Q: What does r2SCAN give for LaCeNi2P2 (space group P-3m1)?
A: The highest magnetic moment on any atom is 0.69 Bohr magnetons, the saturation magnetization is 0.10 T, the magnitude of the spin polarisation of the Fermi-level density of states is 41 % and the energy advantage of parallel spin alignment over the best alternative arrangement is 1 meV per magnetic atom.

Q: What does r²SCAN linear response give for TiOBr (space group Pmmn)?
A: The width of the magnon spectrum calculated by linear response is 61 meV, the Weiss constant θ from linear-response Jij is -73 K and the mean-field T_N from linear-response exchange constants is 103 K.

Task: estimate the HSE06 result for RuSeS (space group P2_13).
Answer: calculated bandgap energy 1.44 eV

Q: What does r²SCAN+U+rVV10 give for CoTcO4 (space group Cmmm)?
A: The enthalpy of formation is -1.48 eV per atom.

Q: What does r²SCAN+U give for HgCoF8 (space group C2/m)?
A: The highest magnetic moment on any atom is 2.27 Bohr magnetons, the saturation magnetization is 0.25 T, the magnitude of the spin polarisation of the Fermi-level density of states is 87 % and the energy advantage of parallel spin alignment over the best alternative arrangement is 2 meV per magnetic atom.

Task: estimate the r²SCAN+rVV10 result for SnICl (space group Pmn21).
Answer: mean atomic volume 31.7 Å3/atom

Task: estimate the r2SCAN result for LiScS2 (space group R-3m).
Answer: crystal density 2.69 g/cm3, ΔE vs. competing phases -84 meV atom⁻¹ and energy of cohesion 4.90 eV per atom

Q: What does r²SCAN+rVV10 give for BrF2 (space group C2)?
A: The enthalpy of formation is -0.79 eV per atom.

Task: estimate the the RPA on formation and cohesion (on PBE's orbitals) result for SrCa2N2 (space group P-3m1).
Answer: formation energy in the random phase approximation -0.71 eV per atom and RPA atomization energy per atom 3.54 eV per atom

Q: What does r2SCAN give for Li4SnS4 (space group I41/a)?
A: The enthalpy of formation is -1.14 eV per atom.

Task: estimate the PBE result for YRh8 (space group I4/mmm).
Answer: enthalpy of formation -0.12 eV per atom

Q: What does r²SCAN+U give for Cu2MnF6 (space group P2_1/c) (remark: the magnetic order is undecided)?
A: The highest magnetic moment on any atom is 4.09 Bohr magnetons, the saturation magnetization is 0.33 T and the energy advantage of parallel spin alignment over the best alternative arrangement is -59 meV per magnetic atom.

Experimentally, Li2WO4 (trigonal, R-3) has a formation enthalpy of -1604 kJ/mol.
Q: What does r2SCAN give for Li2WO4 (space group C2)?
A: The enthalpy of formation is -2.38 eV per atom.

Task: estimate the r2SCAN result for ordered BSe0.5S0.5 (space group R3m).
Answer: crystal density 3.49 g/cm3, ΔE vs. competing phases 43 meV atom⁻¹ and energy of cohesion 4.78 eV per atom

Task: estimate the r²SCAN+U fit to orders, mean field result for TlCoF6 (space group P-1) (transition: Néel).
Answer: mean-field Néel temperature T_N from energy mapping 22 K

Q: What does r2SCAN give for ScMn8Ge4 (space group P6/mmm)?
A: The mean atomic volume is 14.2 Å3/atom.